r2SCAN+rVV10//rev-vdW-DF2 run on the reaction MoCl4(g) + 2 CH3CH2OH(g) → Mo(s) + 2 CH3CHO(g) + 4 HCl(g) (remark: this method missed its lab check, putting depositions too far uphill) finished: electronic reaction energy = 2.89 eV, reaction free energy with each gas at 1 bar (200 °C) = 0.50 eV, reaction free energy with each gas at 1 bar (300 °C) = 0.11 eV, reaction free energy with each gas at 1 bar (400 °C) = -0.29 eV
rev-vdW-DF2 run on reaction Ir(s) + O2(g) → IrO2(s) (remark: not checked against measurements) finished: electronic reaction energy = -2.81 eV, reaction free energy with each gas at 1 bar (200 °C) = -1.81 eV, reaction free energy with each gas at 1 bar (300 °C) = -1.61 eV, reaction free energy with each gas at 1 bar (400 °C) = -1.41 eV
rev-vdW-DF2 run on the reaction RuCl4(g) + 2 CH3OH(g) → Ru(s) + 2 HCHO(g) + 4 HCl(g) (remark: this method missed its lab check, putting depositions too far uphill) finished: electronic reaction energy = 0.41 eV, reaction free energy with each gas at 1 bar (200 °C) = -1.92 eV, reaction free energy with each gas at 1 bar (300 °C) = -2.29 eV, reaction free energy with each gas at 1 bar (400 °C) = -2.67 eV
RPBE//rev-vdW-DF2 run on reaction Ta((CH3)3CN)(N(CH3)2)3(g) + 4 SiH3Cl(g) → TaSi2(s) + CH3C(CH2)CH3(g) + 2 CH3NCH2(g) + 2 SiCl2(g) + 2 HCN(g) + 19/2 H2(g) (remark: this method missed its lab check, putting depositions too far uphill) finished: electronic reaction energy = 8.00 eV, reaction free energy with each gas at 1 bar (200 °C) = -0.70 eV, reaction free energy with each gas at 1 bar (300 °C) = -2.22 eV, reaction free energy with each gas at 1 bar (400 °C) = -3.77 eV
rev-vdW-DF2 run on reaction Rh(acac)3(g) + 3/2 BH3(g) → Rh(s) + 3/2 BH2OC(CH3)(CHC(CH3)(O))(g) + 3/2 Hacac(g), Hacac: acetylacetone (enol), acac: acetylacetonate (remark: this method missed its lab check, putting depositions too far uphill) finished: electronic reaction energy = -3.44 eV, reaction free energy with each gas at 1 bar (200 °C) = -3.91 eV, reaction free energy with each gas at 1 bar (300 °C) = -4.03 eV, reaction free energy with each gas at 1 bar (400 °C) = -4.14 eV
optB88-vdW//rev-vdW-DF2 run on the reaction Co(acac)3(g) + SiH3N(CH3)2(g) → CoSi(s) + 2 CH2CCHCCH(g) + HCN(g) + 6 CO(g) + 21/2 H2(g), acac: acetylacetonate (remark: this method missed its lab check, putting depositions too far uphill) finished: electronic reaction energy = 19.32 eV, reaction free energy with each gas at 1 bar (200 °C) = 4.49 eV, reaction free energy with each gas at 1 bar (300 °C) = 1.96 eV, reaction free energy with each gas at 1 bar (400 °C) = -0.58 eV
r2SCAN+rVV10//rev-vdW-DF2 run on reaction Ir(MeCp)(chd)(g) + 9/2 CH3CH(CH3)OH(g) → Ir(s) + 9/2 CH3C(CH3)O(g) + 6 C2H4(g), chd: 1,3-cyclohexadiene (remark: this method missed its lab check, putting depositions too far uphill) finished: electronic reaction energy = 4.35 eV, reaction free energy with each gas at 1 bar (200 °C) = -0.74 eV, reaction free energy with each gas at 1 bar (300 °C) = -1.67 eV, reaction free energy with each gas at 1 bar (400 °C) = -2.59 eV
rev-vdW-DF2 run on reaction 2 NiSi(s) + NiCl2(g) → 3/2 Ni2Si(s) + 1/2 SiCl4(g) (remark: this method missed its lab check, putting depositions too far uphill) finished: electronic reaction energy = -3.32 eV, reaction free energy with each gas at 1 bar (200 °C) = -2.82 eV, reaction free energy with each gas at 1 bar (300 °C) = -2.72 eV, reaction free energy with each gas at 1 bar (400 °C) = -2.62 eV